Computed values

PbSi2Ge2O9 in Ama2
functional: BEEF-vdW
remark: doubtful: it includes the strain energy of another functional's geometry
alloy formation enthalpy from the P-6c2 parent compounds PbSi4O9 and PbGe4O9: 27.99 meV atom⁻¹